Crystal; Space group; Case; Theory; Remark; Result
orthorhombic CoNi2Pt2; Imm2, No. 44; -; r2SCAN+rVV10; doubtful: it includes the strain energy of another functional's geometry; formation energy -0.06 eV per atom
tetragonal B2CoHf; I-4m2, No. 119; -; r²SCAN; -; density of states within about 0.2 eV of the Fermi level 0.674 states/eV per atom
tetragonal ordered Cs0.5Rb0.5Cl0.75Br0.25; P4mm, No. 99; +0.8% biaxial strain parallel to (100); GGA-PBE; -; volume 36.2 Å³ per atom
tetragonal AlCoNi; I4mm, No. 107; -; GGA-PBEsol; -; "density 7.183 g/cm³; mean distance to the nearest neighbour 2.433 Å; lattice constant a 2.764 Å; lattice constant c 8.754 Å; mean distance from the Al site to its 12 nearest neighbours 2.544 Å"
orthorhombic CGeSi8; Imm2, No. 44; -; PET-OMAD-S (machine-learned potential); -; formation energy 0.15 eV per atom
tetragonal Ca2GaN4Ta; P4mm, No. 99; -; HSE06@PBE; -; calculated band gap 2.10 eV
2H-BaMnO3; P63/mmc; spins alternating (0001) planes; AM05; doubtful: it includes the strain energy of another functional's geometry; energy relative to the ferromagnetic start -283.6 meV per Mn atom
tetragonal AgCsO; I4/mmm, No. 139; -; HSE06@PBE; -; calculated band gap 2.96 eV
high quartz (silicon(IV) oxide); -; +0.5% biaxial strain parallel to (0001); non-SCC DFTB (tight binding); -; lowest optical phonon at the zone centre (negative if imaginary) -42.39 cm⁻¹
cubic BaGd; Pm-3m, No. 221; under biaxial strain of +2% in the (001) plane, other dimensions fixed; GGA-PBE; doubtful; "density of states within about 0.2 eV of the Fermi level 2.564 states/eV per atom; spin polarisation near the Fermi level -36.84 %"
trigonal CoCuNb2Sn2; P3m1, No. 156; -; PET-OMat-S (machine-learned potential); -; "shear modulus (Hill average) 53.67 GPa; Young's modulus (Hill average) 141.2 GPa; elastic constant C11 219.3 GPa; elastic constant C12 119.4 GPa; elastic constant C13 94.04 GPa; elastic constant C33 139.1 GPa"
monoclinic CNTaW; Cm, No. 8; under uniaxial strain of +4.5% in the [010] direction; LAK; -; density of states at the Fermi level 0.075 states/eV per atom